Calculated properties

| Formula | Symmetry | Case | Functional | Result |
|---|---|---|---|---|
| C9H5N | P-1 | -1.5% biaxial strain in the (010) plane | r2SCAN+D3(BJ) | largest H–ligand distance in the first coordination shell 1.086 Å; strain along the (010) plane normal 0.447 % |
| C10H8N2S | P-1 | at 4.5 GPa | r2SCAN+D3(BJ) | largest H–ligand distance in the first coordination shell 1.085 Å; volumetric change -17.20 % |
| C5H10N10O2 | P-1 | - | HSE06+D3 | largest H–ligand distance in the first coordination shell 1.093 Å |
| C6H6N2OS2 | P21 | at 0.5 GPa | r2SCAN+D3(BJ) | largest H–ligand distance in the first coordination shell 1.084 Å; volumetric change -3.430 % |
| C20H16Br2 | P-1 | - | HSE06+D3 | largest H–ligand distance in the first coordination shell 1.085 Å |
| C6H2F4O2 | P21/c | at 0.5 GPa | HSE06+D3 | largest H–ligand distance in the first coordination shell 0.985 Å; volumetric change -3.567 % |
| C7H5NO5 | P-1 | - | HSE06+D3 | largest H–ligand distance in the first coordination shell 1.082 Å |
| C7H6ClNO2 | P-1 | at 4.5 GPa | HSE06+D3 | largest H–ligand distance in the first coordination shell 1.085 Å; volumetric change -18.22 % |